Simulation summary

## Zn3MoN4 (zinc molybdenum nitride) (Pmn2_1, orthorhombic)
DFT-r2SCAN results
density: 5.97 g/cm³
energy above competing phases: -128 meV/atom
cohesive energy: 4.01 eV/atom

## Ag3VO4 (silver vanadium oxide) (I-42m, tetragonal)
r2SCAN+rVV10 results
density: 6.11 g/cm³
energy above competing phases: 46 meV/atom
cohesive energy: 4.46 eV/atom

## Ni7Cu3 (R-3m)
DFT-PBEsol results
density: 9.39 g/cm³
energy above competing phases: 7 meV/atom
states at Fermi level: 1.27 per eV per atom

## ScNbN2 (R-3m)
DFT-r2SCAN results
density: 6.32 g/cm³
energy above competing phases: 139 meV/atom
cohesive energy: 6.74 eV/atom
states at Fermi level: 0.36 per eV per atom

## Y4Zr3O12 (yttrium zirconium oxide) (P-1, triclinic)
r2SCAN+rVV10 results
density: 5.46 g/cm³
energy above competing phases: -11 meV/atom
cohesive energy: 7.56 eV/atom

## SnSbSe2Cl (C2/m)
r2SCAN+rVV10 results
density: 5.01 g/cm³
energy above competing phases: 60 meV/atom
cohesive energy: 3.14 eV/atom

## perovskite TmCrO3
r2SCAN+U+rVV10 results
density: 8.47 g/cm³
energy above competing phases: -59 meV/atom

## Ag(SeO3)Br (P-1, triclinic)
r2SCAN+rVV10 results
density: 4.92 g/cm³
energy above competing phases: 75 meV/atom
cohesive energy: 3.11 eV/atom

## Ti5AgSn3 intermetallic (P6_3/mcm, hexagonal)
DFT-r2SCAN results
density: 7.01 g/cm³
energy above competing phases: 19 meV/atom
cohesive energy: 4.33 eV/atom
states at Fermi level: 0.62 per eV per atom

## RbScCl3 (rubidium scandium chloride) (P6_3/mmc, hexagonal)
r2SCAN+rVV10 results
density: 3.00 g/cm³
energy above competing phases: 15 meV/atom
cohesive energy: 4.11 eV/atom
states at Fermi level: 0.34 per eV per atom

## ZrBeB (zirconium beryllium boride) (P-6m2, hexagonal)
DFT-r2SCAN results
density: 5.23 g/cm³
energy above competing phases: 19 meV/atom
cohesive energy: 5.86 eV/atom
states at Fermi level: 0.35 per eV per atom

## LaAu2In3 (C2/m)
DFT-r2SCAN results
density: 10.04 g/cm³
energy above competing phases: 31 meV/atom
cohesive energy: 3.59 eV/atom
states at Fermi level: 0.31 per eV per atom

## Sm8RhPd7Sb16 (samarium rhodium palladium antimonide) (I-4m2, tetragonal)
DFT-r2SCAN results
density: 8.58 g/cm³
energy above competing phases: 65 meV/atom
states at Fermi level: 0.63 per eV per atom

## Mo5GeB2 (I4/mcm, tetragonal)
DFT-r2SCAN results
density: 9.27 g/cm³
energy above competing phases: 27 meV/atom
cohesive energy: 5.87 eV/atom
states at Fermi level: 0.60 per eV per atom

## Co4Rh intermetallic (P2_1/m, monoclinic)
DFT-r2SCAN results
density: 9.83 g/cm³
energy above competing phases: 33 meV/atom
cohesive energy: 4.85 eV/atom
states at Fermi level: 0.79 per eV per atom

## CaGa2Se4 (calcium gallium selenide) (Cccm, orthorhombic)
DFT-r2SCAN results
density: 4.61 g/cm³
energy above competing phases: 10 meV/atom
cohesive energy: 3.72 eV/atom
expt.: CaGa2Se4 (BaIn2Se4 type, Fddd): density 4.68 g/cm³ (directly measured density)

## InSiS3 (P-31m, trigonal)
DFT-r2SCAN results
density: 3.46 g/cm³
energy above competing phases: 14 meV/atom
cohesive energy: 3.91 eV/atom

## Sc3PtCu2 intermetallic (P-3m1, trigonal)
DFT-r2SCAN results
density: 7.36 g/cm³
energy above competing phases: 0 meV/atom
cohesive energy: 4.91 eV/atom
states at Fermi level: 0.61 per eV per atom

## Na4ThMo4O16 (sodium thorium molybdenum oxide) (I4_1/a, tetragonal)
DFT-r2SCAN results
density: 4.15 g/cm³
energy above competing phases: -7 meV/atom
cohesive energy: 5.60 eV/atom

## MgO (magnesium oxide)
DFT-r2SCAN results
density: 3.60 g/cm³
energy above competing phases: -1570 meV/atom
cohesive energy: 5.25 eV/atom
expt.: density 3.581 g/cm³, cohesive energy 1000 kJ/mol (not a direct heat of vaporisation)

## ScTi4N5 (scandium titanium nitride) (I4/m, tetragonal)
DFT-r2SCAN results
density: 5.19 g/cm³
energy above competing phases: 16 meV/atom
cohesive energy: 6.65 eV/atom
states at Fermi level: 0.40 per eV per atom

## Sn4SbSe7 (Cm, monoclinic)
r2SCAN+rVV10 results
density: 5.90 g/cm³
energy above competing phases: 39 meV/atom
cohesive energy: 3.35 eV/atom
states at Fermi level: 0.29 per eV per atom

## A15 Nb3Pb (Pm-3n, cubic)
DFT-r2SCAN results
density: 10.53 g/cm³
energy above competing phases: 34 meV/atom
cohesive energy: 5.50 eV/atom
states at Fermi level: 1.49 per eV per atom

## Zr3TaSe8 (zirconium tantalum selenide) (R-3m, rhombohedral)
DFT-r2SCAN results
density: 5.71 g/cm³
energy above competing phases: 35 meV/atom
cohesive energy: 5.15 eV/atom
states at Fermi level: 0.39 per eV per atom

## Ac3Cu (Pnma)
DFT-r2SCAN results
density: 8.25 g/cm³
energy above competing phases: 23 meV/atom
cohesive energy: 3.68 eV/atom

## γ-In2Se3
r2SCAN+rVV10 results
density: 5.35 g/cm³
energy above competing phases: -21 meV/atom
cohesive energy: 3.34 eV/atom
expt.: In2Se3 (phase not stated): density 5.67 g/cm³ (300 K), cohesive energy 3.05 eV per atom (heats of formation)

## alpha-CoV2O6 (C2/m, monoclinic)
r2SCAN+U results
density: 4.24 g/cm³
energy above competing phases: -5 meV/atom

## CaAs2O6 (P-31m)
r2SCAN+rVV10 results
density: 4.64 g/cm³
energy above competing phases: -84 meV/atom
cohesive energy: 4.83 eV/atom

## RaMn2As2 (I4/mmm)
DFT-r2SCAN results
density: 6.62 g/cm³
energy above competing phases: -194 meV/atom
cohesive energy: 3.68 eV/atom

## warwickite MgGaO(BO3)
DFT-r2SCAN results
density: 4.27 g/cm³
energy above competing phases: -4 meV/atom
cohesive energy: 5.71 eV/atom

## NaInSb (sodium indium antimonide) (P-3m1, trigonal)
DFT-r2SCAN results
density: 4.55 g/cm³
energy above competing phases: 36 meV/atom
cohesive energy: 2.38 eV/atom
states at Fermi level: 0.01 per eV per atom

## La27Ir17Au intermetallic (P1, triclinic)
DFT-r2SCAN results
density: 9.89 g/cm³
energy above competing phases: 17 meV/atom
cohesive energy: 5.86 eV/atom
states at Fermi level: 0.76 per eV per atom